DFT results

rhombohedral ScNb3O6 [R-3] / r2SCAN / formation energy per atom: -2.9 eV/atom
tetragonal Mg9Zn2As4Te5 [I-4m2] / r²SCAN+rVV10 / formation energy per atom: -0.8 eV/atom
monoclinic La2ThScNi4 [Pm] / r2SCAN / formation energy per atom: -0.3 eV/atom
TiW3C4 [R3m] / r2SCAN / formation energy per atom: -0.4 eV/atom
Zr2Ta2C3N [R-3m] / r2SCAN / formation energy per atom: -1.1 eV/atom
tetragonal KNaAl2Te2S2 [P4212] / r²SCAN+rVV10 / formation energy per atom: -1.1 eV/atom
hexagonal Sr3GeO [P63/mmc] / HSE06 / formation energy per atom: -1.4 eV/atom
orthorhombic YAu2Ga [Cmcm] / revTPSS / formation energy per atom: -0.7 eV/atom
orthorhombic TiMoTc [Cmmm] / r2SCAN / formation energy per atom: -0.4 eV/atom
Ca2SnO4 [Pbam] / r²SCAN+rVV10 / formation energy per atom: -2.8 eV/atom
orthorhombic ZnAlPSe [Pmn21] / r2SCAN / formation energy per atom: -0.8 eV/atom
orthorhombic strontium thioaluminate [Fddd] / r2SCAN / formation energy per atom: -1.7 eV/atom
orthorhombic tungsten sulfoselenide [Pnnm] / r2SCAN / formation energy per atom: -0.8 eV/atom
monoclinic Ba6Ga10Al2O23(O2) [C2] / r2SCAN / formation energy per atom: -2.5 eV/atom
orthorhombic KNaAs3 [Fddd] / r2SCAN / formation energy per atom: -0.5 eV/atom
Ti4Au2C3 [P-3m1] / r2SCAN / formation energy per atom: -0.8 eV/atom
Hf2SnN4 [Imma] / r2SCAN / formation energy per atom: -1.1 eV/atom
triclinic Cr7IrNb8O32 [P-1] / r²SCAN+U / formation energy per atom: -2.6 eV/atom
monoclinic K5AgPb3I12 [Pm] / HSEsol / formation energy per atom: -1.1 eV/atom
orthorhombic CsBS6 [Pmn21] / r²SCAN+rVV10 / formation energy per atom: -0.5 eV/atom
Ba2PtZn [R3m] / r²SCAN+rVV10 / formation energy per atom: -0.6 eV/atom
Ruddlesden-Popper Ba2PbO4 [I4/mmm] / r2SCAN / formation energy per atom: -2.2 eV/atom
hexagonal TlNbSe2 [P-6m2] / r²SCAN+rVV10 / formation energy per atom: -0.8 eV/atom
Ba7BiCu4Ir4O24 [P42] / r²SCAN+U / formation energy per atom: -1.8 eV/atom